Calculated properties

Calculations on Ca2BiI [R-3m] with MACE-MPA-0 (machine-learned potential) yield a cell volume per atom of 37.3 Å^3/atom.